Simulation summary

When CaYZn2 (space group Fm-3m) is calculated with r²SCAN, the computed energy band gap is 0.0 eV.